RPBE on r²SCAN+rVV10 geometries gives the short-circuited W(110)/Pca2_1-Hf0.5Zr0.5O2(001)/W(110) heterostructure (8 cation planes thick, ordered alloy, bcc W strained to fit the film, abrupt single-domain model, polarization counted from cubic fluorite, polarized from bottom to top, with one added O atom between cation planes 4 and 5 from the bottom, one per 79 Å², neutral cell) (remark: not checked against measurements) an E_f of the added O vs. O2 at 0 K (uncorrected) of 1.89 eV.